Calculated properties

crystal; symmetry; system; method; remark; result
wurtzite aluminum nitride; P6_3mc; Ti at the Al position complexed with Si at the Al position (Ti_{Al}–Si_{Al}), charge +1, spin 1/2, about C1 symmetry, nucleus: Ti with 4 N at 1.95 to 2.06 Å, part of the defect and with the most spin; PBEsol on HSE06 geometries; "transition-metal guests' couplings missed their lab check; much of the isotropic part may be the PAW potential's error; the orbital term is left out, and may be large"; isotropic HFCC of titanium-47 25.6 MHz
rutile (titania); -; H at an interstitial site complexed with Ga at the Ti position (H_{i}–Ga_{Ti}), charge -1, spin 1/2, about C1 symmetry, nucleus: Ti with 6 O at 1.95 to 2.04 Å, with the most spin; DFT-HSE06; "hardly checked against measurements for such a metal; much of the isotropic part may be the PAW potential's error; the orbital term is left out, and may be large"; isotropic HFCC of titanium-47 29.8 MHz
tetragonal SrTiO3; I4/mcm; Al on Ti's site next to a vacancy of O, charge +2, spin 1/2, on the O site with 4 Sr and 2 Ti at a mean 2.49 Å, about C1 symmetry, nucleus: Ti with 6 O at 1.83 to 2.28 Å, 2.28 Å from the atom with the most spin, mean of 2 alike; PBEsol on HSE06 geometries; some of the distortion may be the host's own; "isotropic HFCC of titanium-47 0.74 MHz; ⁴⁷Ti anisotropic hyperfine coupling b (A∥ = a + 2b) -0.24 MHz; nuclear quadrupole coupling constant C_Q of ⁴⁷Ti 27.0 MHz; ∫(ρ↑ − ρ↓) dV over the atom's Voronoi cell -0.005 electrons"
o-hafnia; Pca2_1; Zr at the Hf position complexed with Ti at the Hf position (Zr_{Hf}–Ti_{Hf}), charge -1, spin 1/2, about C1 symmetry, nucleus: Ti with 7 O at 2.03 to 2.39 Å, part of the defect and with the most spin; r2SCAN on HSE06 geometries; "transition-metal guests' couplings missed their lab check; much of the isotropic part may be the PAW potential's error; the electron may be partly the host's own; the orbital term is left out, and may be large; in a test radical the isotropic part was over 25% off the all-electron value"; isotropic HFCC of titanium-47 24.3 MHz
ordered Hf0.5Zr0.5O2; Pc; Ti at the Hf position complexed with C at the O position (Ti_{Hf}–C_{O}), polar orthorhombic phase, Hf and Zr in alternate (001) planes, charge -1, spin 1/2, on the O site with 2 Hf and 1 Zr at a mean 2.11 Å, about C1 symmetry, nucleus: Ti with 1 C at 1.90 Å and 6 O at 2.06 to 2.42 Å, part of the defect, 1.9 Å from the atom with the most spin; PBEsol on HSE06 geometries; "transition-metal guests' couplings missed their lab check; this charge is never the stable one; much of the isotropic part may be the PAW potential's error; the orbital term is left out, and may be large"; isotropic HFCC of titanium-47 3.06 MHz
hexagonal lanthana; -; Ti at the La position (Ti_{La}), charge +2, spin 1/2, about Cs symmetry, nucleus: Ti with 4 O at 1.82 to 1.84 Å, part of the defect, 3.32 Å from the atom with the most spin; DD-PBE0 on HSE06 geometries; transition-metal guests' couplings missed their lab check; "isotropic HFCC of titanium-47 0.74 MHz; ⁴⁷Ti anisotropic hyperfine coupling b (A∥ = a + 2b) -0.10 MHz"
zircon-type hafnium orthosilicate; -; H at an interstitial site complexed with Ti at the Hf position (H_{i}–Ti_{Hf}), charge 0, spin 1/2, about C1 symmetry, nucleus: Ti with 8 O at 2.03 to 2.33 Å, part of the defect and with the most spin; r2SCAN on HSE06 geometries; "transition-metal guests' couplings missed their lab check; much of the isotropic part may be the PAW potential's error; the orbital term is left out, and may be large; in a test radical the isotropic part was over 25% off the all-electron value"; isotropic HFCC of titanium-47 27.1 MHz
4H-silicon carbide; P6_3mc; O at an interstitial site complexed with Ti at the Si position (O_{i}–Ti_{Si}), 4H polytype, charge -1, spin 1/2, on the quasi-cubic site of Si, about Cs symmetry, nucleus: Ti with 1 O at 1.95 Å and 4 C at 2.03 to 2.08 Å, part of the defect and with the most spin; r2SCAN on HSE06 geometries; "transition-metal guests' couplings missed their lab check; this charge is never the stable one; sensitive to the k-mesh; much of the isotropic part may be the PAW potential's error; rough, as it's sensitive to the k-mesh; the orbital term is left out, and may be large; in a test radical the isotropic part was over 25% off the all-electron value"; isotropic HFCC of titanium-47 0.81 MHz
diamond-cubic germanium; -; Ti at an interstitial site (Ti_{i}), at the measured lattice, charge +2, spin 1, about C3v symmetry, nucleus: Ti with 10 Ge at 2.57 to 2.93 Å, part of the defect and with the most spin; r2SCAN on HSE06 geometries; "transition-metal guests' couplings missed their lab check; a mean over unlike nuclei or directions; much of the isotropic part may be the PAW potential's error; the orbital term is left out, and may be large; in a test radical the isotropic part was over 25% off the all-electron value"; isotropic HFCC of titanium-47 -2.57 MHz